Calculated properties

According to B3LYP-D4/C-PCM, the TS for Ga-O bond breaking by H2O in the GaCl2(H2O)-OGa(OH)2(H2O) cluster model of Ga2O3, in water (3 further explicit waters, in pure water, hydrolysis; at this point: Ga-O breaks) has a Ga-O distance (bond to the leaving group) of 2.633 Å and a magnitude of the imaginary frequency of 71 cm-1.